Calculated properties

Crystal	Case	Theory	Minimum interatomic distance between C of the adsorbed molecule and Mo of the substrate surface [Å]	Minimum interatomic distance between S of the adsorbed molecule and Mo of the substrate surface [Å]	Relative lengthening of the molecule's most elongated C-S bond upon adsorption [%]	Total Bader charge of the adsorbed molecule [e]
clean Mo(110) surface	thiophene adsorbed, in-plane cell area 1.12 nm²	r2SCAN+rVV10	2.15	2.46	9	-1.05